DFT results

According to r2SCAN+U+rVV10, molybdenum tribromide [P6$_3$/mcm, hexagonal] has an E$_f$ of -0.86 eV atom⁻¹. Experiment gives MoBr3 (phase not stated) a formation enthalpy of -284 kJ/mol, or -0.736 eV/atom (298 K).